Calculated properties

## Mg<sub>2</sub>PbF<sub>6</sub> in P-31m
DFT-LDA results
CBM effective mass: 0.68 m0